formula; symmetry; functional; min. optical phonon freq. at Γ (imag. as negative) [1/cm]
K2Cu2Cl3Br3; Cm; PET-OMat-S (machine-learned potential); -61.02
AlN8ScY6; C2/m, monoclinic; PET-OMAD-S (machine-learned potential); -52.44
ordered In0.5Ga0.5N; P3m1, trigonal; PBE+D3(BJ); 132.1
Ta2Te5; I4/mmm, tetragonal; DFT (PBEsol); -27.10